Computed values

r²SCAN+rVV10 gives Na2N2O3 [P-1] a shear elastic modulus of 16 GPa and a Young's modulus of elasticity of 43 GPa. r2SCAN gives the (201) surface of Ti2ReB2 [P4/mbm] a WF of 4.51 eV. PBEsol gives YbHg2 [P6/mmm] a net magnetization of 0.00 μB/atom. HSE06, intrinsic part, bands filled at 300 K gives MoOs3Al2 [P-3m1] a spin-Hall conductivity (SHC) at the HSE06 level of 4 ħ/e S/cm and an unconventional spin Hall conductivity (HSE06, spin polarisation along the spin flow) of 6 ħ/e S/cm. an optimally tuned hybrid (PBE-based) predicts that chalcopyrite CuAlTe2 has a tuned short-range Hartree–Fock exchange fraction of 25.8 % and a spread of the Wannier function used for tuning of 5.17 Å². r²SCAN+U predicts that CuSeO3 [Pbca] has a B_0 of 64 GPa. r2SCAN predicts that CaRhIn2 (010) [Cmcm] has a WF of 2.81 eV. r2SCAN predicts that Mg3Cu2H [I4/mmm] has a ρ of 3.91 g/cc, an energy relative to the most stable decomposition products of 110 meV per atom, a crystal binding energy relative to isolated atoms of 2.58 eV per atom and a total DOS at the Fermi energy of 0.23 per eV per atom. r2SCAN gives PbS2 [P-3m1] a formation enthalpy of -0.07 eV per atom. r2SCAN gives Ga3P3N8 [P-1] a ρ of 4.46 g/cc and a crystal binding energy relative to isolated atoms of 4.63 eV per atom. HSE06 gives dry ice (CO2) a calculated minimum direct energy gap of 8.53 eV. r²SCAN+rVV10 predicts that PbSnTeSe [P4/nmm] has a formation enthalpy of -0.47 eV per atom. Boltzmann transport at a constant relaxation time (r²SCAN's bands fitted to HSE06's, with spin-orbit coupling) gives Li3Ta3W2Fe5Ge5 [C2] a maximum n-type power factor at 600 K (τ = 10 fs) of 17.1 μW/(cm K²), an n-type PF_max (best axis, 600 K, τ = 10 fs) of 19.9 μW/(cm K²), a maximum p-type power factor at 600 K (τ = 10 fs) of 52.0 μW/(cm K²), a maximum p-type power factor along the best axis at 600 K (τ = 10 fs) of 80.9 μW/(cm K²), an inertial (conductivity) effective mass at 10²¹ electrons/cm³ and 600 K of 0.86 m₀ and a Seebeck coefficient at 600 K and an electron concentration of 10²¹ cm⁻³ in the constant relaxation time approximation of -34 μV/K. r2SCAN gives BaAg3Se3 [Cmcm] a minimum plasma frequency over polarization directions of 1.36 eV, an intermediate-to-maximum principal plasma frequency ratio of 0.96, a total solar absorptance of a smooth, flat surface of 68 %, a LSPR quality factor −ε′/ε″ (λ = 1064 nm) of 2.86, a reflectivity at 1064 nm of 57 % and a reflectance difference between polarizations at 1064 nm of 83 points. HSE06 gives ZrNbWO6(AsO4) [P4_2] (carriers: holes) a hole mass m_h along the lowest-mass direction with the HSE06 hybrid functional of 0.20 m₀, an assured hole DOS mass m_dh calculated with the HSE06 hybrid functional of 2.90 m₀, a hole Fermi surface complexity factor (HSE06) of 20.7, an assured N_v*K* for holes (HSE06) of 11.3 and a min[E_VB1(k) − E_VB2(k)] for the top two valence bands near the VBM (HSE06) of 0.30 eV. r2SCAN gives BaPd [Cmcm] a ρ of 6.61 g/cc, an energy relative to the most stable decomposition products of 9 meV per atom, a crystal binding energy relative to isolated atoms of 3.65 eV per atom and a total DOS at the Fermi energy of 0.14 per eV per atom.